Calculated properties

Q: What does ωB97X-D3(BJ) give for an intermediate in the gas-phase ligand-exchange reaction Ta(CH₃)F₄ + Al(CH₃)₃ → Ta(CH₃)₂F₃ + Al(CH₃)₂F (singlet state, old and new bonds both present)?
A: The Al-F distance (bond that the reaction forms) is 1.81 Å and the Al-F Mayer bond order (bond that the reaction forms) is 0.56.